First-principles data

formula & case & functional & remark & result \\
\hline
bare W(110) slab & reaction [C6H5N]H* + Hf(NMe2)4 → [C6H5N]Hf(NMe2)3* + HNMe2 (Hf(NMe2)4 = tetrakis(dimethylamido)hafnium) at a full inhibitor layer of aniline (bound by aniline → C6H6N* + ½ H2; 2.7 per nm²), 1.48 nm² cell & rev-vdW-DF2//r2SCAN+rVV10 & not checked against measurements & ΔE‡ relative to the separated reactants 0.31 eV; reaction barrier from the adsorbed state 1.13 eV; ΔE$_{rxn}$ (separated reactants → adsorbed products) -0.65 eV; ΔE$_{rxn}$ (separated reactants → separated products) -0.39 eV \\
monoclinic HfO$_2$($\bar{1}$11) hydroxylated to 2.3 OH/nm² at terminal sites and 2.3 OH/nm² at bridging sites & reaction Ru(tmm)(CO)3 → RuC7H6O3* (in which the surface's O-H bond parts; Ru(tmm)(CO)3 = tricarbonyl(trimethylenemethane)ruthenium) at a full inhibitor layer of (dimethylamino)trimethylsilane (bound by SiMe3(NMe2) + H* → SiC3H9* + C2H7N; 3.1 per nm²), 1.31 nm² cell & ωB97M-V//r2SCAN+rVV10 & not checked against measurements; a higher saddle may lie on the way & ΔE‡ relative to the separated reactants 3.09 eV; reaction barrier from the adsorbed state 3.57 eV; ΔE$_{TS}$ = E$_{TS}$(with inhibitor) − E$_{TS}$(without inhibitor), best site on each surface 3.18 eV \\